crystal  system  functional  remark  N Bader charge (ground state) [e]  final-state Bader charge of N, including the core-hole charge [e]  adsorbate's uptake of Bader electrons in response to core ionisation (overstates the charge transfer)
NH₂- and NH-covered beta-phase Si₃N₄(0001) (6.0 and 6.0 per nm², respectively)  N atom (in Cl2H2HfN; bonded to 2 H and Hf; accepting an H bond from N) of the adsorbed product of the step N-HfCl3* + NH3 → N-HfCl2(NH2)* + HCl (earlier: HfCl4 binds at N-H and loses Cl as HCl), at a coverage of 0.67/nm²  r2SCAN on r2SCAN+rVV10 geometries  the product may have lower forms  -1.37  -1.26  0.22